First-principles data

diamond cubic Si in Fd-3m, O in an interstitial position paired with In at a substitutional site, charge 0, spin 1/2, about Cs symmetry, nucleus: Si with 1 O at 1.64 Å and 3 Si at 2.33 to 2.35 Å, 3.18 Å from the atom with the most spin / HSE06 hybrid DFT (remark: the isotropic part lacks core polarization) / isotropic hyperfine interaction with the ²⁹Si nucleus -14.7 MHz / anisotropic HF interaction constant b for ²⁹Si (defined by A∥ = a + 2b) -1.81 MHz
amorphous Ga-Zn mixed oxide with a molar Ga-to-Zn ratio of 2:1, O atom (bonded to 3 Ga; 3.24 Å from the defect) at an O vacancy (charge 0; the missing O was bonded to 2 Ga and 1 Zn; nearest metals Ga at 1.5 Å, Ga at 1.7 Å, Zn at 2.2 Å, Ga at 3.2 Å and Ga at 3.3 Å) / r2SCAN meta-GGA (remark: not checked against measurements; a learned potential made the glass; with the core hole its sign may differ) / O 1s BE shift (initial state only) vs. mean O BE of the defect-free film -0.15 eV / initial-state O 1s core-level binding energy shift relative to the same atom in the defect-free structure -0.15 eV
gas-phase reaction BiMe2(NiPr2) → BiMe2 + NiPr2 / PBE0-D3(BJ) / d(Bi-N) to the leaving ligand in the reactant 2.138 angstrom / Σ(Wiberg-Mayer bond orders) to the leaving ligand 0.84 / reciprocal of the compliance constant of the bond that breaks 211 N/m / Bader charge of the leaving ligand in the reactant -0.49 e / unrelaxed electronic dissociation energy 202 kJ mol⁻¹
interstitially incorporated Cu in amorphous Ta39Al14N47, largest-void insertion with ionic relaxation, mean of the per-site values / PBEsol on r2SCAN geometries (remark: the same calculation in r2SCAN missed its lab check; a learned potential made the glass; single hops understate the barrier to diffusion) / minimum migration energy for one hop 1.15 eV / solution energy at the saddle point of the lowest-barrier hop, relative to bulk Cu 2.39 eV
tetragonal WSi2 in I4/mmm, vacancy-mediated Mg diffusion, substitutional on the Si site, paired with a Si vacancy, chemical potentials limited by the elemental phases or spontaneous vacancy formation, competing compounds neglected / PBEsol on r2SCAN geometries (remark: the same calculation in r2SCAN missed its lab check; may not be converged with the cell's size; diffusion in real samples may be far faster) / Q with thermal equilibrium vacancies (W-rich limit) 2.51 eV / Q with thermal equilibrium vacancies (Si-rich limit) 3.18 eV
SiC adsorbed on Si-terminated NiSi2(111) / rev-vdW-DF2 / minimum adsorbate–surface C–Si distance 1.76 angstrom / minimum adsorbate–surface C–Ni distance 2.09 angstrom / shortest Si-Si bond length at the adsorbate/surface interface 2.56 angstrom / minimum adsorbate–surface Si–Ni distance 2.59 angstrom / carbon–silicon bond length in the adsorbate 1.76 angstrom
inward diffusion of B at the stepped Mo(321) surface, 1.8 B atoms/nm², from its most stable site up to 2.15 Å deep to that 2.15 to 4.3 Å deep / BEEF-vdW + harmonic transition-state theory on rescaled rev-vdW-DF2 geometries and vibrations (remark: not checked against measurements) / log₁₀(k/s⁻¹) at 200 °C -6.7 / log₁₀(k/s⁻¹) at 300 °C -3.2 / log₁₀(k/s⁻¹) at 400 °C -0.8
the gas-phase dissociative electron attachment e⁻ + GaBr3(C2H4) → GaBr2(C2H4)⁻ (as loosely held pieces) + Br / B2GP-PLYP-D3(BJ)//ωB97X-D3(BJ) (remark: not checked against measurements) / minimum energy thermochemically required for the reaction at 0 K 0.69 eV